Formula  Space group  Case  Functional  Remark  Bader charge on He [e]
Mo  Im3̄m  (100) cleavage with He occupying interstitial sites on the fracture plane, Γ_He = 2.52 nm⁻² (1 per 4 primitive 2D cells), cell charge q = 0, cut between atomic planes spaced by 1.58 Å, post-cleavage state with He on the geometry-optimized surface  r2SCAN  r2SCAN probably overstates the clean faces' magnetism; the guest has left the surface  0.00